Gd9ZnGa2 (Cmmm) by optPBE-vdW (remark: doubtful: it includes the strain energy of another functional's geometry) -> formation energy -0.23 eV per atom
Hf2Zr5C3N4 (R3m) by PBEsol -> formation energy -1.57 eV per atom
Na2AgAuS2 (P-6m2) by MS0 -> formation energy -0.57 eV per atom
CoPtAgAl3 (I4/mmm) by HSE06 (remark: doubtful: it includes the strain energy of another functional's geometry) -> formation energy -0.64 eV per atom
ordered ZrSiTe0.5Se0.25S0.25 (Ama2) by r2SCAN (remark: doubtful: it includes the strain energy of another functional's geometry) -> formation energy -1.05 eV per atom
Zr2Ag (I4/mmm) by LDA (remark: doubtful: it includes the strain energy of another functional's geometry) -> formation energy -0.10 eV per atom
V4NiGaC2 (P-6m2) by RPA@r2SCAN -> formation energy -0.45 eV per atom
Ti2Sn (P63/mmc) by MACE-MPA-0 (machine-learned potential) -> formation energy -0.34 eV per atom
CsRbAs2O5 (P1) by MS-PBEl (remark: doubtful: it includes the strain energy of another functional's geometry) -> formation energy -1.48 eV per atom
MgAl2Se4 (Ama2) by MACE-MPA-0 (machine-learned potential) -> formation energy -0.96 eV per atom
Hf3TaSe8 (R-3m) by rev-vdW-DF2 -> formation energy -1.18 eV per atom
MoAg (R-3m) by rSCAN -> formation energy 0.54 eV per atom
Sr2SnBi2 (Immm) by vdW-DF3-opt1 (remark: doubtful: it includes the strain energy of another functional's geometry) -> formation energy -0.73 eV per atom
La2AlSi2 (Immm) by GAM -> formation energy -0.45 eV per atom
Sc3Au2Zn2In2 (Cm) by PBEsol -> formation energy -0.56 eV per atom
MoPt12 (Im-3) by LDA (remark: doubtful: it includes the strain energy of another functional's geometry) -> formation energy 0.00 eV per atom